1. thallium iron telluride TlFeTe2 (Fdd2): HSE calculated E_g (direct) 1.35 eV, calculated band-gap energy (incl. SOC) 1.24 eV [measured: TlFeTe2 (phase not stated): band gap = 0.42 eV (electrical conductivity vs temperature)]